Calculated properties

| Formula | Space group | Case | measured | Theory | Remark | Result |
|---|---|---|---|---|---|---|
| rubidium hexachloroplumbate | No. 164 | on the lattice of Cs2PbCl6 | - | PET-OMat-S (machine-learned potential) | without LO-TO splitting | highest zone-center phonon 244 cm⁻¹ |
| GeSiVW | No. 25 | - | - | PBEsol | - | bulk modulus 195 GPa |
| LaLuO6Y2 | No. 6 | - | - | PET-OMAD-S (machine-learned potential) | doubtful: it relaxed to a cell whose proportions differ from the given one's by over 8% | volume 14 Å³ per atom |
| HgMg2Se5Zn2 | No. 119 | at 1.5 GPa | - | PBEsol | - | calculated band gap 1.0 eV |
| Ca2H4Pd | No. 139 | - | - | LAK | - | electron effective mass 0.27 electron masses |
| magnesium selenide | No. 160 | - | MgSe (zinc blende, F-43m): band gap = 4.05 eV (300 K) | r2SCAN | - | calculated band gap 3.3 eV |
| Pb3S4Sr | No. 166 | -0.5% uniaxial strain along [1-100] | - | r2SCAN | doubtful | mean electronic relative permittivity 9.133; long-wavelength refractive index (mean over directions) 3.022 |
| In2Ga4As3NSb2 | P1 | - | - | r2SCAN | - | mean distance from N to its 4 nearest neighbours 2.122 Å |
| Nb2Pt3 | No. 139 | - | - | PET-OMat-S (machine-learned potential) | - | formation energy -0.5 eV per atom |
| tin dioxide | No. 82 | - | SnO2 (rutile, P42/mnm): highest zone-centre phonon = 776 cm⁻¹ (single crystal, B2g, Raman) | HSE06 | without LO-TO splitting | highest zone-center phonon 888 cm⁻¹ |
| CsF4TlZn | No. 107 | +2% uniaxial strain along [001] | - | r2SCAN | - | volume 18 Å³ per atom |
| YScAl4 | F-43m | - | - | PBEsol | - | volume 19 Å³ per atom |